titanium diboride (P6/mmm), Mg diffusion by exchange with a vacancy, on Ti's site, paired with a vacancy of Ti by optB86b-vdW on r2SCAN geometries (remark: not checked against measurements; may not be converged with the cell's size) → impurity–vacancy binding energy (positive if attractive) -0.21 eV
molybdenum phosphide (P-6m2), Ti diffusion by exchange with a vacancy, on Mo's site, paired with a vacancy of Mo by PBEsol on r2SCAN geometries (remark: not checked against measurements; a structure wasn't relaxed in its final electronic state) → impurity–vacancy binding energy (positive if attractive) 0.02 eV
titanium monosilicide (Pnma), Pt diffusion by exchange with a vacancy, on Si's site, paired with a vacancy of Si, axes b < c < a by optB86b-vdW on r2SCAN geometries (remark: not checked against measurements) → impurity–vacancy binding energy (positive if attractive) 0.26 eV
tantalum diboride (P6/mmm), Ge diffusion by exchange with a vacancy, on Ta's site, paired with a vacancy of Ta by RPBE on r2SCAN geometries (remark: not checked against measurements) → impurity–vacancy binding energy (positive if attractive) 0.04 eV
Ni₂Al₃ (P-3m1), Na diffusion by exchange with a vacancy, on Ni's site, paired with a vacancy of Ni by RPBE on r2SCAN geometries (remark: not checked against measurements; the host rearranges differently round the pair and the lone vacancy; in the lowest pair an atom of Al has filled the Ni vacancy and left its own site empty) → impurity–vacancy binding energy (positive if attractive) 1.20 eV
RuSi (Pm-3m), Ge migration by the vacancy mechanism, on Ru's site, paired with a vacancy of Ru by optB86b-vdW on r2SCAN geometries (remark: not checked against measurements; may not be converged with the cell's size) → impurity–vacancy binding energy (positive if attractive) 0.29 eV
Ti₂AlN (P6₃/mmc), In diffusion by exchange with a vacancy, on Al's site, paired with a vacancy of Al by r2SCAN (remark: not checked against measurements) → impurity–vacancy binding energy (positive if attractive) 0.17 eV
NbSi2 (P6222), Na migration by the vacancy mechanism, on Si's site, paired with a vacancy of Si by PBEsol on r2SCAN geometries (remark: not checked against measurements) → impurity–vacancy binding energy (positive if attractive) 0.70 eV
Mo2C (Pbcn), Sn migration by the vacancy mechanism, on Mo's site, paired with a vacancy of Mo, axes a < c < b by RPBE on r2SCAN geometries (remark: not checked against measurements; the host rearranges differently round the pair and the lone vacancy) → impurity–vacancy binding energy (positive if attractive) 1.48 eV
Ta₂AlC (P6₃/mmc), Mn diffusion by exchange with a vacancy, on Al's site, paired with a vacancy of Al by optB86b-vdW on r2SCAN geometries (remark: not checked against measurements) → impurity–vacancy binding energy (positive if attractive) -0.11 eV
titanium nitride (Fm-3m), Hf diffusion by exchange with a vacancy, on Ti's site, paired with a vacancy of Ti by optB86b-vdW on r2SCAN geometries (remark: not checked against measurements) → impurity–vacancy binding energy (positive if attractive) 0.15 eV
IrAl (Pm-3m), Ru migration by the vacancy mechanism, starting from Ru on Al's site and a vacancy of Al, whose lowest pair has Ru moved to Ir's site by r2SCAN (remark: not checked against measurements; the ideal crystal is unstable in this method; the host rearranges differently round the pair and the lone vacancy) → impurity–vacancy binding energy (positive if attractive) 0.04 eV